DFT results

Task: estimate the r2SCAN meta-GGA result for Mo impurity in the Σ5 (001) twist GB of fcc Ir (substituting on the most open Ir site, one solute atom per 0.74 nm²) (remark: this method missed its lab check).
Answer: ΔE_seg (bulk Ir substitutional reference, negative = exothermic segregation) 0.24 eV

Task: estimate the r2SCAN meta-GGA result for Pd segregant at the Ti-terminated Ir(111)/TiN(111) coincidence interface (substituting on the most compressed Ir site, one solute atom per 1.02 nm², matched at 16:13 surface cells, rotated by 13.9°, TiN strained by 0.8% and 0.8%) (remark: not checked against measurements; an idealized interface, with no sites tried inside the TiN).
Answer: ΔE_seg (bulk Ir substitutional reference, negative = exothermic segregation) -0.15 eV